DFT results

| crystal | space group | system | theory | result |
|---|---|---|---|---|
| Na3BN2 | I4/mmm, #139 | - | r2SCAN meta-GGA | ε_inf 3.03; lowest zone-center optical phonon frequency 75 1/cm; highest phonon frequency at Γ with the non-analytical term correction 1785 1/cm; mean wavenumber of the polar vibrational modes 89 1/cm |
| CuBr-IV | P4/nmm | temperature: 300, bands: hse06, carriers: holes, doping: 19 | phonons at Γ and the response to a field (r2SCAN+rVV10) | AMSET input static dielectric constant ε0 9.4; effective polar optical phonon energy 15 meV |